| Formula | Symmetry | System | Theory | Remark | Substitution energy E_sub [eV] |
|---|---|---|---|---|---|
| V2Se | P4/nmm | substitutional Te on the Se site, substitution level 1/8 | HSE06+D3(BJ) | doubtful: it includes the strain energy of another functional's geometry | 1.14 |
| Ca6TaO8 | I4/mmm | P substituting for O (6-fold site), 1 in 16 | DFT-LDA | doubtful: it includes the strain energy of another functional's geometry | 6.21 |
| AgCa2O6At | R3 | substitutional Se on the At site, substitution level 1/4 | PET-MAD-S 1.6 (machine-learned potential) | - | -1.31 |
| NiHf3Si3 | C2/m | substitutional Ga on the Si site (next to 7 Hf, 1 Ni and 1 Si), substitution level 1/18 | HSE06 hybrid DFT | doubtful: it includes the strain energy of another functional's geometry | 0.76 |